Calculated properties

DFT (r2SCAN) predicts that CsZn4As3 (space group P4/mmm, #123) has a square root of the c-axis mean-square displacement (MSD) of Cs at 298 K of 0.152 angstrom, a root mean square atomic displacement (Cs, ⊥ c, 298 K) of 0.147 angstrom, a square root of the c-axis mean-square displacement (MSD) of Zn at 298 K of 0.145 angstrom, a root mean square atomic displacement (Zn, ⊥ c, 298 K) of 0.124 angstrom, a square root of the c-axis mean-square displacement (MSD) of As at 298 K of 0.111 angstrom and a root mean square atomic displacement (As, ⊥ c, 298 K) of 0.118 angstrom.

DFT (r2SCAN) gives beta-Hf2O(PO4)2 an rms displacement u_rms of O along [100] at T = 298 K of 0.097 angstrom, a √⟨u_b²⟩ of O at 298 K of 0.090 angstrom and a square root of the c-axis mean-square displacement (MSD) of O at 298 K of 0.086 angstrom.